First-principles data

When Ti4C3N (space group R-3m) is calculated with r2SCAN, the stiffness matrix element C11 is 553 GPa, the stiffness matrix element C12 is 136 GPa, the stiffness matrix element C13 is 128 GPa, the stiffness matrix element C33 is 553 GPa, the stiffness matrix element C44 is 211 GPa and the stiffness matrix element C14 is 4.5 GPa. We ran r2SCAN on Sr2PdHfO6 (space group P21/c) and found that its stiffness matrix element C46 is -3.6 GPa.